First-principles data

Ga2Pd2La (I4/mmm) by r2SCAN => nearest-neighbour bond length d(Pd–Ga) 2.52 Å, nearest-neighbour bond length d(La–Pd) 3.35 Å
Pd7AsP2 (I4/mmm) by r2SCAN => nearest-neighbour bond length d(Pd–P) 2.36 Å, nearest-neighbour bond length d(Pd–As) 2.79 Å
Co2Y3La (C2/m) by r2SCAN => closest Co–Co contact distance 2.32 Å, nearest-neighbour bond length d(La–Co) 2.74 Å, nearest-neighbour bond length d(Y–Co) 2.79 Å
Sn2AgSr (Cmcm) by r2SCAN => nearest-neighbour bond length d(Ag–Sn) 2.69 Å, nearest-neighbour bond length d(Sr–Ag) 3.55 Å
PdRh4Nb5 (P4/mmm) by r2SCAN => nearest-neighbour bond length d(Nb–Rh) 2.77 Å, closest Pd–Pd contact distance 2.84 Å
Sn2BiRbCl8 (P-1) by r2SCAN+rVV10 => nearest-neighbour bond length d(Sn–Cl) 2.52 Å, nearest-neighbour bond length d(Bi–Cl) 2.69 Å, nearest-neighbour bond length d(Rb–Cl) 3.19 Å
Fe2MnCaBa2F14 (C2/c) by r2SCAN+U => nearest-neighbour bond length d(Fe–F) 1.91 Å, nearest-neighbour bond length d(Mn–F) 2.04 Å, nearest-neighbour bond length d(Ca–F) 2.23 Å, nearest-neighbour bond length d(Ba–F) 2.67 Å
Cu2SBr2 (C2/m) by r2SCAN => closest S–S contact distance 2.02 Å, nearest-neighbour bond length d(Cu–S) 2.17 Å, nearest-neighbour bond length d(Cu–Br) 2.42 Å